r²SCAN predicts that an O vacancy plus H close to the interface between SiO2 and a polar face of GaN (2.5 Å into amorphous SiO2 from interface 1 (Ga face, (0001), of GaN)) (remark: one site in one model; the passivant doesn't stay bonded at the defect; not checked against measurements) has a defect passivation energy with a reservoir of H2 molecules and a mid-gap Fermi level in GaN (negative for an exothermic reaction) of -0.83 eV.